wurtzite AlN, pair made of a substitutional germanium impurity at the aluminum site and a substitutional germanium impurity at the aluminum site, charge +1, spin 1/2, about Cs symmetry, nucleus: Al with 4 N at 1.88 to 1.90 Å, 6.23 Å from the atom with the most spin, mean of 2 alike by r²SCAN on HSE06 geometries (remark: this charge is never the stable one; rough, as it's sensitive to the k-mesh; the isotropic part lacks core polarization) -> isotropic hyperfine parameter a for ²⁷Al 14.1 MHz, ²⁷Al anisotropic hyperfine constant b (A∥ = a + 2b) 0.27 MHz